| crystal | space group | method | crystal density [g/cm3] | mean distance to the closest neighbouring atom [Å] | lattice constant a [Å] | lattice parameter c [Å] | avg. distance from Br to its 2 NNs [Å] |
|---|---|---|---|---|---|---|---|
| KHfBr3 | P63/mmc | r²SCAN | 5.035 | 2.921 | 7.932 | 5.535 | 2.772 |